[DFT-r2SCAN] Nb₅Ge₃B (space group P6₃/mcm), partner: Ag(111), face: (1 0 0): r2SCAN work of adhesion to Ag(111) = 1.77 J m-2, adhesion-to-cohesion ratio for contact with silver (111) at the r²SCAN level = 0.98, r2SCAN interface energy with Ag(111) = 1.13 J m-2
[r2SCAN+rVV10] HfRb₄Se₄ (space group P4₂/nmc): calculated minimum direct band gap = 3.12 eV
[r2SCAN+rVV10] Zr₇Ba₂O₁₆ (space group R3̄): degree of elongation of the equilibrium particle shape = 1.38, Wulff shape flatness = 1, dominant facet family's share of the equilibrium crystal shape (ECS) area = 84 %, Wulff-averaged surface energy = 1.11 J m-2, formation energy ΔEf for a 5 nm crystallite = -3.581 eV/atom, equilibrium crystal shape (ECS) sphericity Ψ = 0.84
[DFT-r2SCAN] Ba2NbF8 (space group Pnma) (remark: the magnetic order is undecided): maximum local magnetic moment = 0.50 Bohr magnetons, net magnetization = 0.07 T
[DFT-r2SCAN] (001) Cr₅Si₃ surface (space group I4/mcm): surface formation energy = 1.84 J m-2
[DFT-r2SCAN] (102) Ir₂Ti₂Y surface (space group I4/mmm): surface formation energy = 1.89 J m-2
[DFT-r2SCAN] ZrCa₂O₃ (space group Immm): formation energy from the elements = -2.90 eV/atom
[DFT-HSE06] SnTl₃K₃O₈ (space group R3̄m): calculated minimum direct band gap = 2.42 eV, calculated Eg (with SOC) = 2.29 eV
[the study of a defect (r2SCAN+rVV10, against HSE06's band edges)] TeSe6Cl2 (space group C2/c), Sb on Te's site: defect formation energy for a midgap Fermi level, minimized over the allowed atomic chemical potentials = 0.85 eV
[DFT-r2SCAN] monoclinic copper germanium sulphide: density = 4.48 g cm⁻³, cohesive energy per atom = 3.83 eV/atom [lab value: density 4.36 g/cm³]
[DFT-r2SCAN] (101̄3) NiMoP₂ surface (space group P6₃/mmc) (remark: on (10−13), with the saddle 0.11 eV below the gas): DFT-r2SCAN reaction barrier for H₂ dissociation starting from the free molecule and clean surface = 0 eV
[DFT-r2SCAN] Cs₂Mn₂C₁₂O₁₂·2H₂O (space group P2₁/c): formation energy from the elements = -1.11 eV/atom
[DFT-PBEsol] double perovskite TaScCa₂O₆: modulus of elasticity in shear = 94 GPa, Young's modulus = 237 GPa
[DFT-r2SCAN] Sn₆Fe₆Lu (space group P6/mmm): bulk modulus = 105 GPa
[r2SCAN+rVV10] AgSbS (space group Pnma), no spin: volume = 26.6 Å3/atom
[DFT-r2SCAN] (001) HfSc₄N₅ surface (space group I4/mmm): work function = 2.51 eV
[DFT-r2SCAN] Ga₆Fe₆Sm (space group Immm): density = 8.02 g cm⁻³, energy relative to competing phases = 18 meV/atom, density of states at the Fermi level = 0.44 per eV per atom
[DFT-r2SCAN] Ga₂MnF₆ (space group C2/c): density = 3.83 g cm⁻³, energy relative to competing phases = 30 meV/atom, cohesive energy per atom = 4.23 eV/atom
[DFT-r2SCAN] In₃Sc₂ (space group P4/m): bulk modulus = 69 GPa
[DFT-r2SCAN] V₅Si₃N (space group P6₃/mcm): magnetization M = 0.00 μ_B/atom
[DFT-r2SCAN] (103) Be₂Ni₃Fe surface (space group P4/mmm) (remark: on (103), O next to Be, H to Ni): kinetic barrier to dissociation of surface-bound H₂O with the r2SCAN meta-GGA = 0.55 eV
[DFT-r2SCAN] In₂IrBa (space group Cmcm): density = 8.81 g cm⁻³, energy relative to competing phases = -5 meV/atom, cohesive energy per atom = 3.99 eV/atom, density of states at the Fermi level = 0.48 per eV per atom
[DFT (LDA)] MgAl2O4 spinel (space group Fd-3m): density = 3.66 g cm⁻³, energy relative to competing phases = -30 meV/atom [lab value: density 3.58 g/cm³ (spinel, transparent ceramic)]
[DFT-r2SCAN] Ag₃MnI₆O₁₈ (space group P1̄) (remark: the magnetic order is undecided): maximum local magnetic moment = 3.30 Bohr magnetons, net magnetization = 0.11 T, magnetic energy difference ΔE = E_other − EFM (lowest-energy other order) = -1 meV per magnetic atom